DFT results

| compound | system | functional | H-N distance (bond that the reaction forms) [Å] | H-N Mayer bond order (bond that the reaction forms) |
|---|---|---|---|---|
| product complex of the gas-phase protolysis Ti(N(CH3)2)2Cl2 + CH3OH → Ti(N(CH3)2)(CH3O)Cl2 + HN(CH3)2 | singlet | ωB97X-D3(BJ) | 1.02 | 0.94 |